Computed values

| Formula | Space group | Method | Calculated smallest direct gap [eV] | Crystal density [g/cm^3] | Decomposition energy (negative if stable) [meV per atom] |
|---|---|---|---|---|---|
| Li10Zn4O9 | P4_2/nmc | PBE0 | 4.88 | 3.64 | -4 |
| ordered Mg0.2Hg0.4Cd0.4Te | I-4m2 | r2SCANh | 1.09 | 6.14 | 3 |